Calculated properties

Al3AsSb2 [#156], at p = 2 GPa by DFT-r2SCAN (remark: without LO-TO splitting) => highest-frequency Γ mode without LO–TO splitting 374 cm⁻¹
YAuAgIn [F-43m] by DFT-HSE06 (remark: without LO-TO splitting) => highest-frequency Γ mode without LO–TO splitting 158 cm⁻¹
Ti2NbTe2 [#139], at the lattice parameters of Hf2NbTe2 by r2SCAN+D3(BJ) (remark: without LO-TO splitting) => highest-frequency Γ mode without LO–TO splitting 252 cm⁻¹
SnGeSTe [Cm] by DFT-r2SCAN (remark: without LO-TO splitting) => highest-frequency Γ mode without LO–TO splitting 258 cm⁻¹
HfNi2Si2 [#139] by DFT-PBEsol (remark: without LO-TO splitting) => highest-frequency Γ mode without LO–TO splitting 518 cm⁻¹
TaNiSi [#216], at p = 5 GPa by DFT-HSE06 (remark: without LO-TO splitting) => highest-frequency Γ mode without LO–TO splitting 326 cm⁻¹
TiS [P63/mmc] by DFT-PBEsol (remark: without LO-TO splitting) => highest-frequency Γ mode without LO–TO splitting 362 cm⁻¹
CaYPt2 [#123], uniaxial [001] strain of +1.5% by DFT-r2SCAN (remark: without LO-TO splitting) => highest-frequency Γ mode without LO–TO splitting 227 cm⁻¹
Ag2InAlTe4 [I-4] by PET-OMat-S+D3(BJ) (machine-learned potential) (remark: without LO-TO splitting) => highest-frequency Γ mode without LO–TO splitting 304 cm⁻¹
NbSn3S2Se6 [#156] by rVV10 (remark: doubtful: it relaxed to a cell whose proportions differ from the given one's by over 8%; without LO-TO splitting) => highest-frequency Γ mode without LO–TO splitting 283 cm⁻¹
Cd6Te5Se [#8], under biaxial strain of +0.75% in the (010) plane by DFT-r2SCAN (remark: without LO-TO splitting) => highest-frequency Γ mode without LO–TO splitting 170 cm⁻¹
Mg3BN3 [P4/mmm], +1.5% biaxial strain in the (001) plane by vdW-DF-cx (remark: without LO-TO splitting) => highest-frequency Γ mode without LO–TO splitting 1712 cm⁻¹
Ti3SO5 [#157] by r2SCAN+D3(BJ) (remark: without LO-TO splitting) => highest-frequency Γ mode without LO–TO splitting 637 cm⁻¹
Ta2Cu [#11] by DFT-HSE06 (remark: without LO-TO splitting) => highest-frequency Γ mode without LO–TO splitting 207 cm⁻¹
TiMnRhGe [#216], under biaxial strain of +1.6% in the (001) plane, other dimensions fixed by DFT (LDA) (remark: without LO-TO splitting) => highest-frequency Γ mode without LO–TO splitting 259 cm⁻¹
SrPt3Al2 [#191] by DFT-HSE06 (remark: without LO-TO splitting) => highest-frequency Γ mode without LO–TO splitting 376 cm⁻¹